Simulation summary

r2SCAN meta-GGA predicts that the 13 O atoms (those within 4 Å of the defect) at interstitial H (charge -1; as H on metal; nearest metals Ga at 1.6 Å, Ga at 2.8 Å, Ga at 2.9 Å, Ga at 3.0 Å and Ga at 3.2 Å) in amorphous Ga2O3 (remark: not checked against measurements; a learned potential made the glass; usually not the lowest form at this charge; without the cell's charged background, about 0.2 eV higher per unit of positive charge) has a site-averaged initial-state O 1s CLBE shift relative to the same sites without the defect of -0.26 eV.